Simulation summary

crystal & space group & system & functional & remark & result & experimental value \\
\hline
Cr5 Se4 Te4 & C2/m, No. 12 & - & r²SCAN & - & density of states within about 0.4 eV of the Fermi level 0.320 states/eV per atom; spin polarisation near the Fermi level 66.06 %; largest spin moment on one atom 3.190 μB & - \\
L12 MnNi₃ & - & - & AM05 & - & density of states within about 0.4 eV of the Fermi level 1.233 states/eV per atom; spin polarisation near the Fermi level 11.01 %; largest spin moment on one atom 3.142 μB & ordered moment 3.2 μB (for Mn, ordered alloy) \\
CuO & P42/mmc & Ge substituting for O, 25% Ge & WC & - & density of states within about 0.4 eV of the Fermi level 0.143 states/eV per atom & - \\
C2 Sb1 Sc3 & P6₃/mmc, No. 194 & point defect Va_Sc (q = 0) (6-fold site), 36-atom cell & HSE06 & doubtful: the average over energy may be far from the value at the Fermi level itself, and can even change the other way & density of states within about 0.4 eV of the Fermi level 0.441 states/eV per atom & - \\
Co1 Ga1 Pd1 Ti1 & F-43m, No. 216 & point defect Ni_Co, 1 in 8 & r²SCAN & - & density of states within about 0.4 eV of the Fermi level 0.416 states/eV per atom; spin polarisation near the Fermi level 28.40 %; net spin moment of the cell 12.1 μB; largest spin moment on one atom 1.643 μB & - \\
N2 Nb3 & R-3c, No. 167 & point defect Hᵢ (q = 0), 40-atom cell & optB88-vdW & - & density of states within about 0.4 eV of the Fermi level 0.469 states/eV per atom & - \\
Cr3 Hf2 Si1 & P6₃/mmc, No. 194 & point defect Ge_Si, 25% Ge & MS0 & - & density of states within about 0.4 eV of the Fermi level 0.855 states/eV per atom & - \\
Ge4 Pd1 Pt1 & R-3m, No. 166 & point defect Ag_Pt, 1 in 4 & N12 & - & density of states within about 0.4 eV of the Fermi level 0.424 states/eV per atom & - \\
CaPtAl & Pbcm & - & BEEF-vdW & - & density of states within about 0.4 eV of the Fermi level 0.448 states/eV per atom & - \\
ordered RhGa₀.₂₅Al₀.₇₅ & P4/mmm, No. 123 & point defect Au_Rh, 1 in 16 & r2SCAN+SOC & - & density of states within about 0.4 eV of the Fermi level 0.425 states/eV per atom & - \\
PdAu2Sn3 & R-3c & Ga substituting for Sn, 16.7% Ga & GGA-PBEsol & - & density of states within about 0.4 eV of the Fermi level 0.372 states/eV per atom & - \\
Ca1 Ga1 Ge1 Rh2 & I4mm, No. 107 & point defect Si_Ga, 1 in 5 & HSE06 & - & density of states within about 0.4 eV of the Fermi level 0.298 states/eV per atom & - \\